First-principles data

r²SCANh run on ordered CdAs₁.₂₅P₀.₇₅ [P2] (remark: doubtful: it includes the strain energy of another functional's geometry) finished: energy of mixing ΔE_mix (reference states: CdAs₂ and CdP₂, both in space group I4122) = 17.82 meV per atom
AM05 run on ordered CdAs₀.₂₅P₁.₇₅ [P2] finished: energy of mixing ΔE_mix (reference states: CdAs₂ and CdP₂, both in space group I4122) = 7.146 meV per atom